DFT results

When LiSbS2 [R-3m, No. 166] (+1% axial strain in the [11-20] direction) is calculated with PBEsol+D3, the calculated Eg is 0.81 eV.

We ran DFT (PBE) on Zn2SeTe [R3m, No. 160] and found that its mass density is 5.277 g cm⁻³, its average nearest-neighbor distance is 2.534 Å, its cell parameter a is 4.221 Å, its unit cell dimension c is 20.64 Å and its average distance from the Zn site to its 4 nearest neighbors is 2.585 Å.

We ran DFT (PBE) on LuCu6Al6 [Immm, No. 71] (under biaxial strain of +1.6% in the (001) plane) and found that its average DOS within approximately ±0.4 eV of the Fermi level is 0.280 states/eV per atom, its strain energy is 5.115 meV/atom and its average of the two in-plane principal stresses (tension taken as positive) is 3.593 GPa.

Experimentally, TaO2 (P42/mnm) has a = 4.709, c = 3.065 Å (tetragonal) and a density of 9950 kg/m³. When rutile-type TaO2 is calculated with r2SCAN meta-GGA, the cell parameter a is 4.974 Å, the unit cell dimension c is 2.852 Å, the mass density is 10.02 g cm⁻³, the average nearest-neighbor distance is 2.001 Å, the min. O–1NN distance is 2.001 Å and the longest center-to-vertex distance in the O coordination polyhedron is 2.081 Å.

We ran HSE06@PBE on K3SbTe4 [R3c, No. 161] and found that its calculated Eg is 1.05 eV.

We ran MACE-MPA-0 (machine-learned potential) on corundum-type Ti2O3 [R-3c, No. 167] (under biaxial strain of -0.5% in the (10-10) plane) and found that its strain energy is 0.311 meV/atom and its average of the two in-plane principal stresses (tension taken as positive) is -0.958 GPa.

When Sr3SiSe [P3m1] is calculated with r2SCAN meta-GGA, the formation energy per atom is -0.93 eV atom⁻¹.

We ran DFT (PBEsol) on InGaAs2 [P3m1, No. 156] and found that its atomic volume is 25.4 A^3/atom.

We ran PET-OMat-S+D3(BJ) (machine-learned potential) on MgAlSe2I [P2/m, No. 10] and found that its K0 is 36 GPa.

When ZrNbN2 [R-3m, No. 166] is calculated with LAK, the calculated Eg is 0.00 eV.

We ran r2SCAN meta-GGA on ErCoGa5 [P4/mmm] and found that its net magnetization is 0.36 μB per atom.

When Sc2CuSiN4 [P-6m2, No. 187] is calculated with PET-OMAD-S (machine-learned potential), the second-order elastic constant C11 is 167.4 GPa, the second-order elastic constant C12 is 222.5 GPa, the second-order elastic constant C13 is 145.3 GPa, the second-order elastic constant C33 is 226.1 GPa and the second-order elastic constant C44 is 55.99 GPa.

When AgSbSe2 (Fm-3m) is measured, the formation enthalpy is -91 kJ/mol (298 K, EMF). When AgSbSe2 [P3m1, No. 156] is calculated with MACE-MPA-0 (machine-learned potential), the formation energy per atom is -0.10 eV atom⁻¹.

We ran DFT (PBEsol) on BaPbTi2O6 [Amm2, No. 38] (+0.8% axial strain in the [001] direction) and found that its electron effective mass is 0.77 m₀.

When a two-dimensional (2D) nanosheet of ZnSnCl6 is calculated with HSE06@PBE, the E_vac − E_CBM is 4.41 eV.

We ran DFT (PBE) on SrCeCuO4 [I4mm] (at 15 GPa) and found that its calculated Eg is 0.00 eV.